Simulation summary

Ge₁₁Si₁₈P₃ (P1) by DFT-r2SCAN → elastic constant (C24) 7.9 GPa, elastic constant (C25) -0.3 GPa, elastic constant (C26) -7.6 GPa, elastic constant (C34) 3.8 GPa, elastic constant (C35) -9.6 GPa, elastic constant (C36) 11.6 GPa
MoRhPt6 (C2/m) by DFT-r2SCAN → elastic constant (C44) 142 GPa, elastic constant (C55) 100 GPa, elastic constant (C66) 151 GPa, elastic constant (C15) -23.2 GPa, elastic constant (C25) 1.4 GPa, elastic constant (C35) 24.5 GPa
SbO₂F (Cc) by DFT-r2SCAN → elastic constant (C11) 152 GPa, elastic constant (C12) -10.5 GPa, elastic constant (C13) 67.9 GPa, elastic constant (C22) 136 GPa, elastic constant (C23) 63.1 GPa, elastic constant (C33) 199 GPa
Ba₂Au₃Sn₄Sb (P4̄m2) by DFT-r2SCAN → elastic constant (C11) 78.0 GPa, elastic constant (C12) 43.0 GPa, elastic constant (C13) 50.3 GPa, elastic constant (C33) 87.4 GPa, elastic constant (C44) 25.3 GPa, elastic constant (C66) 18.1 GPa
ScNiAl₅ (P4/mmm) by DFT-r2SCAN → elastic constant (C11) 235 GPa, elastic constant (C12) 27.0 GPa, elastic constant (C13) 51.8 GPa, elastic constant (C33) 222 GPa, elastic constant (C44) 65.7 GPa, elastic constant (C66) 72.2 GPa
Y₃IrTe₂ (Immm) by r2SCAN+rVV10 → elastic constant (C44) 23.7 GPa, elastic constant (C55) 53.1 GPa, elastic constant (C66) 21.5 GPa
V₂Co₂GaSb (I4̄2d) by DFT-r2SCAN → elastic constant (C11) 295 GPa, elastic constant (C12) 113 GPa, elastic constant (C13) 111 GPa, elastic constant (C33) 289 GPa, elastic constant (C44) 73.2 GPa, elastic constant (C66) 75.4 GPa
CaBi₂RuO₆ (C2) by DFT-r2SCAN → elastic constant (C44) 36.1 GPa, elastic constant (C55) 37.1 GPa, elastic constant (C66) 23.2 GPa, elastic constant (C15) 20.4 GPa, elastic constant (C25) 5.9 GPa, elastic constant (C35) 9.5 GPa
BaFe₂OS₂ (Pmmn) by DFT-r2SCAN → elastic constant (C44) 25.5 GPa, elastic constant (C55) 32.1 GPa, elastic constant (C66) 34.3 GPa
Ba₂Nb₂O₇ (C2/m) by DFT-r2SCAN → elastic constant (C11) 87.4 GPa, elastic constant (C12) 39.0 GPa, elastic constant (C13) 47.9 GPa, elastic constant (C22) 62.9 GPa, elastic constant (C23) 47.3 GPa, elastic constant (C33) 65.7 GPa
RhIrIn₄ (P4/mmm) by DFT-r2SCAN → elastic constant (C11) 206 GPa, elastic constant (C12) 40.4 GPa, elastic constant (C13) 79.1 GPa, elastic constant (C33) 249 GPa, elastic constant (C44) 40.6 GPa, elastic constant (C66) 30.4 GPa
YTeI (Pmmn) by r2SCAN+rVV10 → elastic constant (C11) 54.3 GPa, elastic constant (C12) 10.9 GPa, elastic constant (C13) 8.5 GPa, elastic constant (C22) 95.6 GPa, elastic constant (C23) 7.7 GPa, elastic constant (C33) 22.6 GPa